Calculated properties

r²SCAN+rVV10 gives Cd2GaSbS2 (Cmc2_1) a formation energy of -0.57 eV atom⁻¹.
DFT (r2SCAN) gives NaSr2MgRe2O9 (P4/mmm) a formation energy of -2.33 eV atom⁻¹.